Simulation summary

Within DD-PBE0 on HSE06 geometries, Al-site Ir (Ir_{Al}) in sapphire (Al2O3) (Q = +2, S = 1, ~C1) is found to have a N↑ − N↓ summed over all Al atoms of 0.02 electrons, a N↑ − N↓ summed over all Ir atoms of 1.27 electrons and a N↑ − N↓ summed over all O atoms of 0.70 electrons.

Within r2SCAN on HSE06 geometries, Hf on Al's site next to O on N's site in wurtzite AlN [P63mc] (charge -1, spin 1/2, about Cs symmetry) is found to have a N↑ − N↓ summed over all Al atoms of 0.31 electrons, a N↑ − N↓ summed over all Hf atoms of 0.40 electrons, a N↑ − N↓ summed over all N atoms of 0.27 electrons and a N↑ − N↓ summed over all O atoms of 0.02 electrons.